Computed values

polar orthorhombic (Pca21) ZrO2 with La on 6.25% of the cation sites and Mo on 3.12% of the cation sites, zero stress, single Zr29La2MoO64 SQS, single domain, axis 1 ∥ long axis, axis 3 ∥ P (fluorite reference); LDA (remark: not checked against measurements); piezoelectric constant e33: -2.10 C/m2; piezoelectric constant e31: -1.63 C/m2; piezoelectric constant e32: -1.78 C/m2; piezoelectric constant e15: -0.19 C/m2; piezoelectric constant e24: 0.83 C/m2
initially clean W(110) surface with Cl at a coverage of 7.1 × 10¹⁴ cm⁻², recoil ejection of Cl from the surface, outward normal impulse on an outermost chlorine atom bound to the surface via 3 tungsten neighbors, recoil energy 4.3 eV, one trajectory in a 0.85 nm² simulation cell at 0 K; r2SCAN molecular dynamics (remark: the fragment may still share charge with the slab where its flight was stopped); normal kinetic energy of the Cl atom at 10.65 fs: 3.71 eV; normal kinetic energy of the Cl atom at 23.43 fs: 2.74 eV; normal kinetic energy of the Cl atom at 38.42 fs: 1.95 eV; normal kinetic energy of the Cl atom at 53.03 fs: 1.46 eV; normal kinetic energy of the Cl atom at 73.34 fs: 1.09 eV; normal kinetic energy of the Cl atom at 96.33 fs: 0.89 eV
amorphous In-Ga-Zn oxide (In:Ga:Zn = 1:2:1), O atom (neighbours Zn at 1.97 Å (which has 4 O), Zn at 2.00 Å (4 O), In at 2.14 Å (4 O), In at 2.21 Å (6 O); 3.53 Å from the defect) at an O vacancy holding one H (charge 0; as H on metal; the missing O was bonded to 2 In, 1 Ga and 1 Zn; nearest metals In at 1.7 Å, Zn at 1.9 Å, Ga at 2.5 Å, In at 2.7 Å and Zn at 3.9 Å); HSE06 on r2SCAN geometries (remark: a learned potential made the glass; this form is never the stable one in HSE06); local s spin magnetization inside the PAW sphere: 0.004 electrons; p-orbital spin population in the atom's PAW sphere: 0.027 electrons
layer of Cl adatoms on C54-TiSi2(131) with Si/Ti termination (lattice constants a < b < c), periodic surface cell of 1.11 square nanometres; optB88-vdW//rev-vdW-DF2 (remark: not checked against measurements; the surface itself rearranges; at best metastable in rev-vdW-DF2; a forced packing, past saturation); average formation energy per adsorbate with respect to Cl2 gas, 11.8 adsorbates/nm²: -1.66 eV
orthorhombic LiRh3 in Imm2, orthorhombic, structure optimized with r2SCAN, axes chosen so that b > c > a; r2SCAN+SOC + Boltzmann transport with a constant mean free path (remark: the same calculation in r2SCAN missed its lab check; so anisotropic that a polycrystal's value can lie far from the mean); ordinary Hall coefficient for B ∥ a and ω_cτ ≪ 1 at 295 K (R_H < 0 for electrons): 0.635 ×10⁻¹⁰ m³/C; ordinary Hall coefficient R_0 at 295 K in a weak field parallel to b (negative for electron-like carriers): 0.733 ×10⁻¹⁰ m³/C; ordinary part of the weak-field Hall coefficient at 295 K for H//c (R_H < 0 if electron-like): 1.34 ×10⁻¹⁰ m³/C; direction-averaged ordinary low-field Hall coefficient R_H at 295 K (negative for electrons): 0.901 ×10⁻¹⁰ m³/C
surface-bound BBB on silicon-terminated NiSi2(111); optB88-vdW//rev-vdW-DF2 (remark: the same calculation in rev-vdW-DF2 missed its lab check; the surface itself rearranges); ΔE_form (ref. BH3(g) and H2(g)): -0.24 eV
bare Ru(0001), ordered monolayer of the phosphonic acid C8H19O3P (R-PO(OH)2 → RPO3* + H2, R = octyl), 4.54 molecules per nm², 2 per cell; optB88-vdW on rev-vdW-DF2 geometries (remark: this kind of calculation missed its lab check; such changes were mostly too negative; noisy by about 0.05 eV); change in work function after coating (Δφ): -1.14 eV
the gas-phase dissociative ionization e⁻ + GaMe2(NC4H8) → GaMe2⁺ + NC4H8 + 2 e⁻, ligand: pyrrolidino; PBE0-D3(BJ)//ωB97X-D3(BJ) (remark: not checked against measurements); thermochemical threshold E_th(0 K): 9.11 eV